compound  space group  system  method  remark  result
Pb3Ge5  Pmm2, No. 25  on the lattice of Sn3Ge5  r2SCAN meta-GGA  -  density of states within about 0.2 eV of the Fermi level 0.121 states/eV per atom
RhCoIr2  C2/m  -  GGA-PBE  not the ground state  density of states within about 0.2 eV of the Fermi level 1.132 states/eV per atom; mean Fermi velocity 3.982 10⁵ m/s; spin polarisation near the Fermi level -9.46 %; largest spin moment on one atom 1.522 μB
TaMoTe4  P-6m2, No. 187  -  rev-vdW-DF2  -  density of states within about 0.2 eV of the Fermi level 0.555 states/eV per atom
Ag4PdNiSn2  Pm, No. 6  -2% biaxial strain in the (001) plane  revTPSS  -  density of states within about 0.2 eV of the Fermi level 0.401 states/eV per atom
Ba2SnTiSe6  Pmm2, No. 25  -  PW91  -  density of states within about 0.2 eV of the Fermi level 0.297 states/eV per atom
CaF2-type nickel disilicide  -  +2% biaxial strain in the (001) plane  MS2  -  density of states within about 0.2 eV of the Fermi level 0.292 states/eV per atom; mean Fermi velocity 6.361 10⁵ m/s
PtMg2  Fm-3m, No. 225  on the lattice of PtIn2  GGA-PBE  -  density of states within about 0.2 eV of the Fermi level 0.314 states/eV per atom; mean Fermi velocity 9.362 10⁵ m/s
AgInB2C2  P-3m1, No. 164  -  GGA-PBEsol  -  density of states within about 0.2 eV of the Fermi level 0.186 states/eV per atom
NbReS2Se2  P-6m2, No. 187  -2% uniaxial strain along [1-100]  r2SCAN+D3(BJ)  -  density of states within about 0.2 eV of the Fermi level 0.658 states/eV per atom; energy relative to the unstrained cell 2.183 meV/atom; uniaxial stress, positive in tension -2.034 GPa
NiCuAl3  P3m1, No. 156  -  GGA-PBEsol  -  density of states within about 0.2 eV of the Fermi level 0.199 states/eV per atom
ordered PdGe0.25Si0.75  Pm, No. 6  -  revPBE  -  density of states within about 0.2 eV of the Fermi level 0.280 states/eV per atom
HfZr4C2N3  R-3m, No. 166  -  r2SCAN+rVV10  -  density of states within about 0.2 eV of the Fermi level 0.231 states/eV per atom
Co2ZnGe  Fm-3m, No. 225  -  GGA-PBE  -  density of states within about 0.2 eV of the Fermi level 0.691 states/eV per atom; mean Fermi velocity 2.470 10⁵ m/s
TiTaNb2N4  P4/mmm  -  WC  -  density of states within about 0.2 eV of the Fermi level 0.448 states/eV per atom
MnFePdNi5  Pmm2, No. 25  -  GGA-PBEsol  -  density of states within about 0.2 eV of the Fermi level 0.718 states/eV per atom; spin polarisation near the Fermi level -36.53 %; largest spin moment on one atom 3.278 μB
AgBiGe2P4  I-4, No. 82  -  r2SCAN meta-GGA  -  density of states within about 0.2 eV of the Fermi level 0.102 states/eV per atom